Simulation summary

Task: estimate the r2SCAN+U result for VMgAgCl₆ (P3̄1c).
Answer: average Bader charge of Ag 0.68 e, average Bader charge of Mg 1.74 e, average Bader charge of V 1.79 e and average Bader charge of Cl -0.70 e

Q: What does DFT-r2SCAN give for AlY₆Se₃S₂ (C2/m)?
A: The average Bader charge of Y is 1.67 e, the average Bader charge of Al is -1.92 e, the average Bader charge of Se is -1.56 e and the average Bader charge of S is -1.72 e.

Q: What does r2SCAN+rVV10 give for Tl₂CsBrF₂ (P2₁/m)?
A: The average Bader charge of Cs is 0.88 e, the average Bader charge of Tl is 0.73 e, the average Bader charge of Br is -0.72 e and the average Bader charge of F is -0.80 e.

Q: What does r2SCAN+rVV10 give for C₄H₁₄Ga₂N₂Se₅ (C2/c)?
A: The average Bader charge of N is -1.14 e, the average Bader charge of H is 0.22 e, the average Bader charge of Ga is 1.07 e, the average Bader charge of C is 0.15 e and the average Bader charge of Se is -0.71 e.

Q: What does r2SCAN+rVV10 give for Tl2Ca3I8 (C2/m)?
A: The average Bader charge of Tl is 0.64 e, the average Bader charge of Ca is 1.52 e and the average Bader charge of I is -0.73 e.

Task: estimate the DFT-r2SCAN result for IrRh₅Y₆ (Cmmm).
Answer: average Bader charge of Y 1.63 e, average Bader charge of Rh -1.56 e and average Bader charge of Ir -1.98 e

Q: What does DFT-r2SCAN give for Zn₅Rh₂Ba₅ (C2/m)?
A: The average Bader charge of Ba is 1.12 e, the average Bader charge of Rh is -1.23 e and the average Bader charge of Zn is -0.63 e.

Q: What does DFT-r2SCAN give for ZrCr2 (Cmcm)?
A: The average Bader charge of Zr is 1.12 e and the average Bader charge of Cr is -0.56 e.

Task: estimate the DFT-r2SCAN result for ZnPd₅ (C2/m).
Answer: average Bader charge of Pd -0.11 e and average Bader charge of Zn 0.56 e

Task: estimate the DFT-r2SCAN result for HfSi₂ (hafnium disilicide) (P6₂22).
Answer: average Bader charge of Hf 1.39 e and average Bader charge of Si -0.70 e

Q: What does DFT-r2SCAN give for Heusler Co2FeGe (Fm-3m)?
A: The average Bader charge of Co is -0.16 e, the average Bader charge of Fe is 0.45 e and the average Bader charge of Ge is -0.14 e.

Q: What does DFT-r2SCAN give for Ru₃PuB₂ (P6/mmm)?
A: The average Bader charge of Pu is 1.24 e, the average Bader charge of Ru is -0.23 e and the average Bader charge of B is -0.28 e.

Task: estimate the DFT-r2SCAN result for CaSc4Rh5 (P4/mmm).
Answer: average Bader charge of Ca 1.26 e, average Bader charge of Sc 1.57 e and average Bader charge of Rh -1.51 e

Task: estimate the DFT-r2SCAN result for Cu₇Mg₃Si₄ (C2/m).
Answer: average Bader charge of Mg 1.64 e, average Bader charge of Cu -0.42 e and average Bader charge of Si -0.49 e

Task: estimate the r2SCAN+rVV10 result for Cs₃ICl₆ (Pbam).
Answer: average Bader charge of Cs 0.87 e, average Bader charge of I 1.09 e and average Bader charge of Cl -0.62 e

Q: What does r2SCAN+rVV10 give for CH7N9 (P21/c)?
A: The average Bader charge of C is 1.84 e, the average Bader charge of H is 0.47 e and the average Bader charge of N is -0.57 e.